Crystal; Space group; Functional; ΔH_mix relative to SrGaAlTe4 (P4/nbm) and SrGaAlS4 (P4/nbm) [meV/atom]
Al1 Ga1 S2 Sr1 Te2; No. 30; optB88-vdW; 49.73